Simulation summary

HfZrO4 [P-4m2]
functional: PBE
remark: doubtful: it includes the strain energy of another functional's geometry
enthalpy of formation: -3.40 eV per atom